HSEsol run on Hf₂PbBaSe₂S₄ [Pmn2₁] finished: calculated band gap = 1.48 eV
HSE06 run on HfMg₄N₄ [P4̄3m] finished: calculated band gap = 3.55 eV
HSE06 run on Mg₃TeO₆ [Ia3̄] finished: calculated band gap = 4.14 eV
QSGW run on Pt₂GeO₆ [Pnnm] finished: calculated band gap = 3.05 eV
r2SCAN+rVV10 run on Ga₂PSe [P3̄m1] finished: calculated band gap = 1.01 eV
HSE06 run on CuAg₃Si₂Te₆ [P1] finished: calculated band gap = 0.93 eV
HSE06 run on In₄CaTe₃ [I4/mcm] finished: calculated band gap = 0.00 eV
HSE06 run on KMgBr3 [Pnma] finished: calculated band gap = 5.23 eV
r2SCAN+rVV10 run on cassiterite (SnO₂) finished: calculated band gap = 1.82 eV [experimental value: band gap 3.54 eV]
r2SCAN0 run on Si₃As [C2/m] finished: calculated band gap = 1.64 eV
r2SCAN run on Bi₂Pd₂ScLa [R3m] finished: calculated band gap = 0.22 eV
TASK run on Nb₂LiKSe₄ [P3̄m1] finished: calculated band gap = 1.09 eV
HSE06 run on Ge₄Te₃S [R3̄m] finished: calculated band gap = 0.37 eV
r2SCAN run on Ru₆ThY₂ [C2/m] finished: calculated band gap = 0.00 eV
r2SCANh run on BiAl₅Ga₄Sb₆As₂ [P1] finished: calculated band gap = 1.55 eV
HSE06 run on AlIn₂Li₂Ge₂As [Imm2] finished: calculated band gap = 0.66 eV
r2SCAN+U run on Pt₁₂FeO₁₆ [Fm3̄] finished: calculated band gap = 0.00 eV
an optimally tuned hybrid run on Ti₂CaO₅ [Cmcm] finished: calculated band gap = 4.43 eV
DD-r2SCANH with spin-orbit coupling run on HgGeF₆ [P1̄] finished: calculated band gap = 6.98 eV
r2SCAN+rVV10 run on GeSb₂Se₄ [R3m] finished: calculated band gap = 0.27 eV
HSE06+D3 run on Hf₁₁PtS₂₄ [P3̄1m] finished: calculated band gap = 1.65 eV
DD-r2SCANH with spin-orbit coupling run on WThLi₂N₄ [Pc] finished: calculated band gap = 3.79 eV
HSE06 run on Lu2Al3C3N [P63/mmc] finished: calculated band gap = 0.69 eV
PBEsol run on NiLaGe₃ [I4mm] finished: calculated band gap = 0.00 eV
evGW0 run on Li₂GeS₃ [Cmc2₁] finished: calculated band gap = 4.55 eV
rev-vdW-DF2 run on AlSbTe [Pnma] finished: calculated band gap = 0.93 eV
r2SCAN run on MnTa₃ [P4/mmm] finished: calculated band gap = 0.00 eV
r2SCAN run on VNbAl₄Li₂N₈ [P2₁] finished: calculated band gap = 2.07 eV
PBEsol run on Hf₃MgB₄C₂ [R3̄m] finished: calculated band gap = 0.00 eV
r2SCAN run on Ta4C3N [Pm-3m] finished: calculated band gap = 0.00 eV
r2SCAN run on HfCa₆O₈ [Fm3̄m] finished: calculated band gap = 4.70 eV
DD-r2SCANH with spin-orbit coupling run on NaTaS2 [P-6m2] finished: calculated band gap = 0.97 eV